Computed values

HSE06 hybrid DFT gives CsVF3 [Pm-3m] a theoretical energy gap of 4.91 eV.

r2SCAN meta-GGA gives YAcBi2O6 [R3] an electron effective mass m* of 1.00 m_e.